Calculated properties

* rubidium gold selenide RbAuSe (#63), lattice fixed to that of CsAuSe: r2SCAN meta-GGA calculated smallest valence-to-conduction band gap at the same k-point 2.252 eV
* ZrTiAu (I4mm): RPA@r²SCAN formation energy -0.39 eV atom⁻¹
* ordered BCl0.5Br2.5 (#6), pressurized to 2 GPa: HSE06+D3 calculated smallest valence-to-conduction band gap at the same k-point 5.066 eV
* magnesium cadmium zinc oxide Mg2CdZnO4 (#115), pressurized to 8 GPa: r2SCAN meta-GGA mean atomic volume 12.2 Å^3/atom